Simulation summary

- monoclinic CoFe2Se4 in #8: DFT-r2SCAN C44 34.8 GPa, C55 32.9 GPa, C66 30.8 GPa, C15 -3.7 GPa, C25 2.8 GPa, C35 1.4 GPa
- KCuSbCl6 in P1: r2SCAN+rVV10 shifted to the HSE06 gap refractive index for 589 nm light polarised at an angle of 24° to the b-axis 1.90, principal refractive index at 589 nm (axis inclined 52° to c) 2.06, refractive index at 589 nm in a direction 25° from the a axis 2.12
- triclinic RbBiMn2Cl8 in #2: r2SCAN+U+rVV10 enthalpy of formation -1.52 eV/atom
- orthorhombic SrMgPtGa2 in #44: DFT-r2SCAN C11 91.4 GPa, C12 39.8 GPa, C13 49.8 GPa, C22 99.1 GPa, C23 65.9 GPa, C33 99.5 GPa